1. orthorhombic MgTa2S4 (Imm2), at 4 GPa: HSE06 computed lowest direct bandgap 0.981 eV
2. rhombohedral Al7As4Sb3 (R3), +0.8% uniaxial strain along [0001]: DD-RSH-CAM computed lowest direct bandgap 2.388 eV